At the LAK on r2SCAN geometries level, an H atom (neighbours Ga at 1.59 Å (which has 3 O), Ga at 2.09 Å (4 O); nearest O at 2.41 and 2.68 Å) at an O vacancy holding one H (charge +1; as H on metal; the missing O was bonded to 3 Ga; nearest metals Ga at 1.8 Å, Ga at 2.2 Å, Ga at 2.3 Å, Ga at 2.8 Å and Ga at 3.4 Å) in amorphous In-Ga-O with In:Ga = 1:5 (remark: such values missed their lab check, which had only other elements; a learned potential made the glass) shows a C_Q (e²qQ/h) of ²H of 0.085 MHz and an EFG asymmetry parameter η of 0.12.
According to r2SCAN+rVV10, Be-substituted ZnO in the zinc blende structure, with a Be cation site fraction of 25% (stress-free, Zn₃₆Be₁₂O₄₈ SQS supercell, one configuration) has an average AIM (Bader) charge of Zn of 1.28 e, an average AIM (Bader) charge of Be of 1.76 e and an average AIM (Bader) charge of O of -1.40 e.
At the r2SCAN+rVV10 level, the etch step (*Ge)2(*SiCl)GeCl + HCl(g) → (*Ge)2GeCl2 + *SiHCl (HCl breaking the Ge-Si dimer bond) on Si0.5Ge0.5(100)-(2×1), with one Cl on each dimer atom (at the Ge that starts bonded to Cl at 2.16, Ge at 2.44, Ge at 2.45 and Si at 2.47 Å, whose 2.47 Å bond breaks, 1.22 nm² cell) (remark: one random arrangement of the alloy) shows a Ge-Cl distance at the transition state (a bond that the reaction forms) of 3.17 Å, a Si-H distance at the transition state (a bond that the reaction forms) of 1.71 Å, a scissile Cl–H bond length in the transition structure of 1.85 Å, a scissile Ge–Si bond length in the transition structure of 3.05 Å and a lower bound on the magnitude of the TS imaginary frequency of 717 cm-1.
According to B2GP-PLYP-D3(BJ)//ωB97X-D3(BJ), the gas-phase dissociation WF5(SH) → WF5 + SH (remark: not checked against measurements) has an energy required to break the bond at T = 0 K of 2.45 eV.
According to rev-vdW-DF2//r2SCAN+rVV10, the ligand transfer F* + AlCl(CH3)2 → Cl* + AlF(CH3)2, which hands Cl to a top Al atom (originally bonded to 3 O and 3 F; already with 2 Cl in place of as many F) on fluorinated α-Al2O3(0001), with 15.3 F per nm² (1.37 nm² cell) (remark: r2SCAN+rVV10 missed its lab check on barriers; a lower path may exist; a surface atom is also pulled from its site) has an intrinsic activation energy (relative to the adsorbed reactant) of 1.51 eV, a TS energy relative to separated reactants of 1.16 eV and a barrier for the reverse step, starting from an intermediate of 1.52 eV.
At the DFT (r2SCAN) level, heavily molybdenum-doped ZnO (P63mc, 2.78% of the zinc replaced, 1.2×10²¹ dopant atoms/cm³) (neutral dopants in a periodic supercell, lattice constants fixed at the undoped r2SCAN values, 3m site symmetry, without SOC) (remark: not checked against measurements; one dopant per cell can't show mixed charge states) shows a number of delocalised electrons contributed per dopant of 2.
At the HSE06 on r2SCAN+rVV10 geometries level, non-polar orthorhombic (Pbcn) HfO2 with Ce on 12.5% of the cation sites, with the dopants filling adjacent cation planes in turn, normal to the polar phase's c axis (stress-free, Hf28Ce4O64 cell) (remark: not checked against measurements) shows a highest occupied electronic level measured from that of the polar Pca2_1 structure, with energies lined up at the anions of -0.30 eV and a ΔE_C relative to the polar Pca21 phase (aligned at the anions) of -0.10 eV.
At the rev-vdW-DF2 level, loss of one I atom from adsorbed SiCl₃I to the surface, forming SiCl₃* and I*, on Si-terminated CoSi₂(111) (remark: this method missed its lab check) shows an E_TS − E_IS, with the adsorbed reactant as initial state of 0.48 eV and an energy of the activated complex relative to the reactant in the gas phase of 0.00 eV.
At the DFT (r2SCAN) level, oxygen vacancy near the a-SiO₂/a-InGaZnO₄ interface (1.6 Å into the amorphous SiO2 from interface 1, total charge 0, reaction: the O vacancy + H2 → 2 H on its cations) (remark: one path at one site in one model; the bonds that change differ from those named; may include a change elsewhere in the stack; not checked against measurements) shows an initial-state energy on the reaction path, measured from the bare neutral site and isolated H₂ of -0.04 eV, an apparent reaction barrier measured from the isolated neutral site and gaseous H₂ of 1.65 eV and an E_FS − E(site⁰) − E(H₂, gas) of -0.44 eV.
According to rev-vdW-DF2, an ordered monolayer of the carboxylic acid C3H6O2 (R-COOH → RCOO* + H*, R = ethyl, H* on a surface anion) on bare anatase TiO2(101) (3.45 molecules per nm², 2 per cell) has an average number of bonds between adsorbate and surface, N_b of 1.5 per molecule and a mean d(O_mol–Ti_surf) of 2.03 Å.
At the hybrid DFT (HSE06) level, wurtzite GaN with Sr on 25% of the cation sites and Sn on 25% of the cation sites (stress-free, one quasi-random Ga24Sr12Sn12N48 cell) (remark: this method missed its lab check) shows a computed bandgap (counting any defect levels) of 0.70 eV.
At the rev-vdW-DF2 level, the band of the N-H stretch of weakly hydrogen-bonded NH bonded to two Si (one mode per cell) at the reacting site after the step N-H* + SiH2I2 → N-SiH2I* + HI on β-Si3N4(0001) with 6.0 NH2 and 6.0 NH per nm² (1.5 nm² cell) (remark: not checked against measurements; the product may have lower forms) shows a surface-normal component of the infrared intensity per cell of 14 km/mol.
At the rev-vdW-DF2 level, MoO₂Cl₂(ads) on Si-precovered Mo(110) with an Si areal density of 16.9 × 10^14 cm⁻² (1.12 nm² of surface per periodic cell) (remark: the surface itself rearranges; the layer rearranges into a higher form than its reference, and a lower one may exist; a ligand has nearly left the adsorbed molecule) shows a shortest interfacial Mo–Si bond, adsorbate Mo to surface Si of 2.63 Å, a shortest interfacial O–Si bond, adsorbate O to surface Si of 1.72 Å, a r_max(Mo–Cl), adsorbate-internal bonds of 2.34 Å and a r_max(Mo–O), adsorbate-internal bonds of 2.46 Å.
At the harmonic transition-state theory on optB88-vdW//rev-vdW-DF2 level, the reaction HMe-amd* → Me-amd* + H* on Si-terminated IrSi(011) (axes b < a < c) (HMe-amd: N,N'-dimethylacetamidine, Me-amd: N,N'-dimethylacetamidinate) (remark: the same calculation in rev-vdW-DF2 missed its lab check on barriers) shows a log₁₀ of the forward rate constant k_f (s⁻¹) at 200 °C of 6.9, a log₁₀ of the forward rate constant k_f (s⁻¹) at 300 °C of 8.0, a log₁₀ of the forward rate constant k_f (s⁻¹) at 400 °C of 8.8, a log10 of the reverse rate coefficient in s⁻¹ per surface site at 300 °C, for unit coverages of the reacting species of 6.1 and a log10 of the reactive uptake coefficient per gas-surface collision at T = 300 °C of 0.0.
According to DFT (r2SCAN), a regular Si-Si bond near the nitrided SiO₂/Si(001) interface (1.1 Å into Si from interface 2, site bonded to 1 O and 3 Si) (remark: one site in one model; shallow levels aren't counted) has a charge state of lowest formation energy over the whole Si band gap of 0.00 e.
At the DFT (r2SCAN) level, interstitial C in Al₃Li (Pm3̄m) shows a relaxation volume V_rel calculated with a supercell of 216 lattice sites of 5.4 Å³, a d_min(defect–Al) of 2.00 Å and a net atomic charge of the C defect atom from Bader analysis of -3.24 e.